First-principles data

clean NiSi(010) surface (indexed in Pnma with b as the shortest axis), C atom (bonded to 3 H and C) of intact adsorbed EtSH, coverage 0.89 per nm² by r2SCAN on r2SCAN+rVV10 geometries (remark: the thin slab distorts; the surface is metastable, as it has a lower form; at best metastable, as a reacted form is lower; the hole is probably overscreened in this small cell) → Bader charge of C (with the core hole, counting its charge) -1.11 e, adsorbate's gain of Bader electrons with the core hole (which overstates the charge transfer) 0.35
α-cristobalite SiO₂(101) surface with 4.9 single silanol groups per nm², C atom (in C12H14Hf; bonded to 3 H and C; one of 2 alike) of the adsorbed product of the step O-Hf(MeCp)2(OMe)* + H → O-Hf(MeCp)2* + MeOH (earlier: Hf(MeCp)2Me(OMe) binds at O-H and loses Me as CH4), coverage 0.61 per nm² by r2SCAN on r2SCAN+rVV10 geometries (remark: the product may have lower forms) → Bader charge of C (ground state) 0.06 e, Bader charge of C (with the core hole, counting its charge) -1.09 e, adsorbate's gain of Bader electrons with the core hole (which overstates the charge transfer) 0.05, range of the initial-state C 1s shifts over the like atoms (highest less lowest) 0.25 eV
O-covered Ir(111) (0.25 ML, fcc sites, 2×2), C atom (in CO; bonded to O, and to O and Ir of the surface) of reacted dicobalt hexacarbonyl tert-butylacetylene (split into C10H10Co2O4 (on Ir), CO (on Ir and O) and CO2 (with O from the slab, with no bond to the surface)), coverage 0.98 per nm² by r2SCAN on r2SCAN+rVV10 geometries (remark: other products may be lower) → Bader charge of C (ground state) 1.58 e, Bader charge of C (with the core hole, counting its charge) 0.57 e, adsorbate's gain of Bader electrons with the core hole (which overstates the charge transfer) 1.51
amorphous Al₂O₃ surface with OH at an areal density of 7.2 nm⁻², C atom (bonded to O and Ru; one of 2 alike) of intact adsorbed RuCpEt(CO)2, coverage 0.90 per nm² by r2SCAN on r2SCAN+rVV10 geometries (remark: one small patch, and a learned potential made the glass; the surface is metastable, as it has a lower form) → Bader charge of C (ground state) 0.97 e, Bader charge of C (with the core hole, counting its charge) 0.42 e, adsorbate's gain of Bader electrons with the core hole (which overstates the charge transfer) 0.07, range of the initial-state C 1s shifts over the like atoms (highest less lowest) 0.33 eV